Computed values

Task: estimate the GGA-PBE result for cubic SrF2 (Fm-3m) (at 3 GPa) (remark: without LO-TO splitting).
Answer: highest phonon wavenumber at q = 0 (without LO–TO splitting) 296 cm^-1
Measurements on SrF2 (fluorite, Fm-3m) at ambient pressure find a highest zone-centre phonon of 383 cm⁻¹ (300 K).